Calculated properties

- Pt5InSi (space group P4/mmm), (112) surface: DFT (r2SCAN) work function 5.14 eV